wurtzite BeTe in P63mc (-3.6% biaxial strain in the (0001) plane, other dimensions held) was studied in SevenNet-l3i5 (machine-learned potential), where its energy relative to the unstrained cell equals 25.23 meV/atom and its mean in-plane stress, positive in tension equals -5.370 GPa.
Within PET-OMat-S (machine-learned potential), rutile-type IrO2 (-2.25% biaxial strain in the (001) plane, other dimensions held) is found to have an energy relative to the unstrained cell of 20.15 meV/atom and a mean in-plane stress, positive in tension of -13.84 GPa.
ferroelectric orthorhombic HfO2 (+2.4% biaxial strain in the (001) plane, other dimensions held) was studied in PBEsol (remark: doubtful), where its energy relative to the unstrained cell equals 19.47 meV/atom.
AlSb in F-43m, #216 (-0.5% uniaxial strain along [111]) was studied in MACE-MPA-0 (machine-learned potential), where its energy relative to the unstrained cell equals 0.189 meV/atom and its uniaxial stress, positive in tension equals -0.409 GPa.
Within rev-vdW-DF2, 2H-MoTe2 in P63/mmc (-0.75% biaxial strain in the (0001) plane) is found to have an energy relative to the unstrained cell of 1.440 meV/atom and a mean in-plane stress, positive in tension of -1.155 GPa.
Within PET-OMat-S (machine-learned potential), Zn3STe2 in Cm, #8 (-1.5% biaxial strain in the (010) plane) is found to have an energy relative to the unstrained cell of 3.447 meV/atom and a mean in-plane stress, positive in tension of -1.453 GPa.
In2GaAl4P7 in Imm2, #44 (-0.5% biaxial strain in the (001) plane) was studied in MACE-MPA-0 (machine-learned potential), where its energy relative to the unstrained cell equals 0.400 meV/atom and its mean in-plane stress, positive in tension equals -0.575 GPa.
ordered Mg0.25Zn0.75O in Pmm2, #25 (+0.8% uniaxial strain along [100]) was studied in PBE+U, where its energy relative to the unstrained cell equals 0.265 meV/atom and its uniaxial stress, positive in tension equals 1.047 GPa.
cubic LaAlO3 (+1% biaxial strain in the (111) plane) was studied in PBE+D4, where its energy relative to the unstrained cell equals 2.838 meV/atom and its mean in-plane stress, positive in tension equals 4.446 GPa.
SnGeSi4O12 in C2, #5 (-2% biaxial strain in the (001) plane) was studied in PET-OMat-S (machine-learned potential), where its energy relative to the unstrained cell equals 3.380 meV/atom and its mean in-plane stress, positive in tension equals -1.924 GPa.
Within MACE-MPA-0+D3(BJ) (machine-learned potential), LaLuO3 in P3m1, #156 (+3% biaxial strain in the (0001) plane) is found to have an energy relative to the unstrained cell of 18.02 meV/atom and a mean in-plane stress, positive in tension of 6.427 GPa.
ordered GaAs0.5Sb0.5 in Pmm2, #25 (-1% biaxial strain in the (001) plane) was studied in PBE, where its energy relative to the unstrained cell equals 1.577 meV/atom and its mean in-plane stress, positive in tension equals -0.910 GPa.
ZnSiN2 in R3m, #160 (-2.25% uniaxial strain along [11-20]) was studied in PET-OMAD-S (machine-learned potential), where its energy relative to the unstrained cell equals 4.313 meV/atom and its uniaxial stress, positive in tension equals -5.829 GPa.
TiCo2Ta in P4/mmm (+2.4% shear strain between [001] and [110]) was studied in SevenNet-0 (machine-learned potential) (remark: doubtful: it relaxed to a cell whose proportions differ from the given one's by over 8%), where its energy relative to the unstrained cell equals 1.030 meV/atom and its shear stress equals 0.986 GPa.
Within PET-MAD-S 1.6 (machine-learned potential), G-phase Ti6Ni16Ge7 (+1.2% biaxial strain in the (110) plane) is found to have an energy relative to the unstrained cell of 3.340 meV/atom and a mean in-plane stress, positive in tension of 3.541 GPa.
In3AlPAs3 in R3m, #160 (+1.5% biaxial strain in the (0001) plane) was studied in LDA, where its energy relative to the unstrained cell equals 4.704 meV/atom and its mean in-plane stress, positive in tension equals 1.954 GPa.